First-principles data

γ-Y₂Si₂O₇, oxygen-site carbon, Wyckoff position 2a (0, 0, 0) by r2SCAN with HSE06 band edges (remark: further charges may be stable) => zero-phonon transition energy for hole capture by the q = -1 defect 3.76 eV, Franck–Condon shift for hole capture at charge -1 1.45 eV, avg. phonon energy (h⁺ capture at q = -1) 63 meV, Huang–Rhys factor (lower bound) for hole capture in the -1 charge state 22.9, classical hole capture barrier (q = -1) 0.92 eV, emission peak energy for radiative hole capture in charge state -1 2.31 eV